Calculated properties

We ran a mean-field microkinetic model on rev-vdW-DF2 (worse than guessing on published processes) on a thermal (non-plasma) ALD process for TiSi2 on Si-terminated C49-TiSi2(021), in the axis setting a < c < b, with sequential TiBr4, SiCl4 and H2 exposures (doses: 10 Pa for 2 s then 100 Pa for 10 s then 100 Pa for 10 s, with 5 s purges) (remark: this model missed its lab check; no growth of TiSi2; that may be false, as this functional puts deposition too far uphill) and found that its net Si loading per cycle at T = 100 °C is 0.00 atoms/nm², its net Ti loading per cycle at T = 100 °C is 0.00 atoms/nm², its net Si loading per cycle at T = 200 °C is 0.00 atoms/nm², its net Ti loading per cycle at T = 200 °C is 0.00 atoms/nm², its net Si loading per cycle at T = 300 °C is 0.0054 atoms/nm² and its net Ti loading per cycle at T = 300 °C is 0.0082 atoms/nm².
We ran a mean-field microkinetic model on rev-vdW-DF2 (worse than guessing on published processes) on the ZrF4-then-SiH4 thermal ALD process for ZrSi2 on Si-terminated ZrSi2(021) (axes c < a < b) (doses: 10 Pa for 2 s then 100 Pa for 10 s, with 5 s purges) (remark: this model missed its lab check; some by-products' volatility is assumed; no growth of ZrSi2; that may be false, as this functional puts deposition too far uphill) and found that its net Si loading per cycle at T = 300 °C is 0.13 atoms/nm² and its net Zr loading per cycle at T = 300 °C is 0.063 atoms/nm².